First-principles data

Q: What does DFT-r2SCAN give for a (010) slab of ordered Hf<sub>0.5</sub>Ti<sub>0.5</sub>O<sub>2</sub> (P2/c) (terminated by 2 O over Hf)?
A: The mean of the two principal surface stresses (tension positive) is 2.3 N/m.

Task: estimate the r²SCAN with HSE06 band edges result for Al on Ge's site in Ag2CdGeS4 (Pmn21) (in the growth that favours it most) (remark: further charges may be stable).
Answer: E<sub>form</sub> at the VBM (q = +1) 1.14 eV, E<sub>form</sub> at the VBM (q = 0) 1.17 eV and E<sub>form</sub> at the VBM (q = -1) 1.17 eV

Task: estimate the DFT-r2SCAN result for a (111) slab of CuIrF<sub>6</sub> (P-1) (terminated by a half layer of F over 2 F and CuIr).
Answer: lowest empty surface level below the bottom of the conduction band 0.16 eV and mean of the two principal surface stresses (tension positive) 0.9 N/m

Q: What does DFT-r2SCAN give for a (001) slab of Sr<sub>3</sub>Al<sub>2</sub>Sn<sub>2</sub> (Immm) (terminated by Sr over Sn)?
A: The E<sub>vac</sub> − E<sub>F</sub> is 2.01 eV.